Calculated properties

Q: What does harmonic transition-state theory on optB88-vdW//rev-vdW-DF2 give for NH₃(ad) → NH₂(ad) + H(ad) on Cp/Ru(0001) (Cp precoverage 1.3 × 10¹⁴ cm⁻²) (surface cell area 1.59 nm²) (remark: the same calculation in rev-vdW-DF2 missed its lab check on clean surfaces' barriers; any barrier to entering the layer is left out)?
A: The log10(sr) at 300 °C, with sr the reactive sticking coefficient without blocking by the layer is -3.3.

Q: What does harmonic transition-state theory on RPBE//rev-vdW-DF2 give for the reaction HCOOH* → HCOO* + H* on Mo(110) precovered with 2.7 CH2CHCH2 per nm² (1.12 nm² cell) (remark: the barrier may be too high, as the path starts above the reactants' lowest state; any barrier to entering the layer is left out)?
A: The log10(sr) at 300 °C, with sr the reactive sticking coefficient without blocking by the layer is -3.4.